Computed values

We ran ωB97X-D3(BJ) on gaseous NF2⁺ (singlet, cation of: nitrogen difluoride) and found that its N–F distance (center to ligand) is 1.240 Å and its F–N–F angle is 108 degrees.
We ran ωB97X-D3(BJ) on gaseous NFCl⁻ (triplet, in loosely held pieces, anion of: chlorofluoronitrogen) (remark: a ground state's spin is unsure) and found that its N–F interatomic distance is 1.324 Å, its N–Cl interatomic distance is 3.063 Å and its Cl–N–F angle is 96 degrees.
We ran ωB97X-D3(BJ) on gaseous NFBr (name: bromofluoronitrogen) and found that its N–F interatomic distance is 1.353 Å, its N–Br interatomic distance is 1.851 Å and its Br–N–F angle is 107 degrees.